Calculated properties

Ba3In2O4S2 in I4/mmm, neutral v(O), pure-element reservoirs, 33-atom supercell by r2SCAN → E_form 3.34 eV
CaCu6Al6 in C2/m by HSE06 → electronic DOS in a window of about ±0.4 eV centered on the Fermi energy 0.224 states/eV per atom
LaRuCoB2 in I-4m2, (100) slab, slab thickness = 5.6 Å by BEEF-vdW → electronic DOS in a window of about ±0.2 eV centered on the Fermi energy 0.640 states/eV per atom
RuCo3 in P-6m2, (11-20) surface, 6.4 Å film by r2SCAN → magnetic moment per atom 1.53 μB per atom